First-principles data

- wurtzite lithium chloride(10-10) surface, film thickness 10.2 Å: HSE06 hybrid DFT CBM depth below vacuum 1.44 eV
- triclinic Ge6S2SeTe3 [P1], neutral S vacancy (VS) (site 1 of 2), relative to the pure elements, supercell of 24 atoms: DFT (PBEsol) defect formation enthalpy ΔH_f 2.25 eV
- cubic ordered LaSe0.75S0.25 [Pm-3m], Cl at the S position (ClS), site fraction 1/4: r2SCAN meta-GGA mean density of states in a window of roughly ±0.4 eV centred on E_F 0.595 states/eV per atom
- defect chalcopyrite cadmium gallium telluride, neutral Te vacancy (VTe), cell size N_atoms = 35: DFT (PBEsol) mean outward relaxation of the nearest neighbours around the defect -0.217 Å, maximum atomic displacement in the host lattice 0.812 Å